DFT results

GFN1-xTB (tight binding) gives wurtzite GaAs (-1% biaxial strain in the (11-20) plane) an E_strained − E_unstrained of 1.661 meV per atom and an average in-plane normal stress (+ tensile, − compressive) of -1.139 GPa. GGA-PBEsol gives the strontium magnesium tin nitride SrMg₃SnN₄ in No. 8 (+2.25% biaxial strain in the (001) plane) an E_strained − E_unstrained of 5.790 meV per atom and an average in-plane normal stress (+ tensile, − compressive) of 2.771 GPa. GGA-PBEsol predicts that tetragonal scheelite BiVO₄ in No. 88 (-1.5% biaxial strain in the (110) plane) has an E_strained − E_unstrained of 3.765 meV per atom and an average in-plane normal stress (+ tensile, − compressive) of -3.187 GPa. DFT-LDA gives GeBiTe₃ in No. 148 (+4.5% uniaxial strain along [1-100]) an E_strained − E_unstrained of 8.071 meV per atom and a uniaxial stress (tension positive) of 1.769 GPa. PET-OMAD-S (machine-learned potential) gives sinoite (Si₂N₂O) (+1.5% biaxial strain in the (001) plane) an E_strained − E_unstrained of 5.764 meV per atom and an average in-plane normal stress (+ tensile, − compressive) of 5.051 GPa. non-SCC DFTB (tight binding) predicts that 4H-SiC (+1.5% shear strain between [0001] and [1-100]) has an E_strained − E_unstrained of 1.233 meV per atom and a shear stress of 2.497 GPa. PET-OMAD-S (machine-learned potential) predicts that LaY₂NC₂ in No. 164 (+1% biaxial strain in the (0001) plane) has an E_strained − E_unstrained of 2.729 meV per atom and an average in-plane normal stress (+ tensile, − compressive) of 2.647 GPa. SevenNet-l3i5 (machine-learned potential) predicts that the calcium zinc oxide CaZn₇O₈ in No. 156 (+0.75% biaxial strain in the (10-10) plane) has an E_strained − E_unstrained of 0.656 meV per atom and an average in-plane normal stress (+ tensile, − compressive) of 1.080 GPa.